Computed values

When ZnSrBaSe3 (space group #62) is calculated with r²SCAN+rVV10, the electron density of states mass is 0.72 m_e, the effective density of conduction states at 300 K is 1.5e+19 per cm³, the distance to the next conduction band is 0.00 eV, the hole mass is 1.3 m_e, the hole density of states mass is 1.9 m_e and the effective density of valence states at 300 K is 6.4e+19 per cm³.
When TlIF (space group #14) is calculated with r²SCAN+rVV10, the electrons per atom (filled shells, Tl 6s) is 1.9, the band centre from the valence band top (filled shells, Tl 6s) is -2.99 eV, the electrons per atom (filled shells, Tl 6p) is 0.6, the band centre from the valence band top (filled shells, Tl 6p) is -2.80 eV, the electrons per atom (filled shells, I 5p) is 4.8 and the band centre from the valence band top (filled shells, I 5p) is -1.84 eV.
We ran DFT (r2SCAN) on YCuAgSi2 (space group I-4m2) and found that its states at the Fermi level is 0.19 per eV per atom.
When OsAgLi2Cl8 (space group #2) is calculated with r²SCAN+rVV10, the energy above hull is 42 meV/atom, the cohesive energy is 3.26 eV/atom, the density is 3.67 g/cm³ and the formation energy with spin-orbit coupling is -1.139 eV/atom.
When MnCoO4 (space group #10) is calculated with r²SCAN+U+rVV10 shifted to the HSE06 gap, the refractive index at long wavelengths is 2.65, the electronic permittivity is 7.01, the refractive index at 589 nm is 2.89, the birefringence at long wavelengths is 0.581, the birefringence at 589 nm is 0.690 and the onset of direct absorption at 1 per μm is 2.71 eV.
We ran DFT (r2SCAN) on NaLi3Ti2O6 (space group C2/m) and found that its theoretical least direct gap is 3.74 eV.
We ran r²SCAN+rVV10 on PbLiKCl6 (space group #149) and found that its volume is 28.0 Å³/atom.
When La4SrN5 (space group #71) is calculated with DFT (r2SCAN), the states at the Fermi level per eV per atom of its element (Sr 4d) is 0.18, the states at the Fermi level per eV per atom of its element (La 5d) is 0.13, the states at the Fermi level per eV per atom of its element (La 4f) is 0.085 and the states at the Fermi level per eV per atom of its element (N 2p) is 0.93.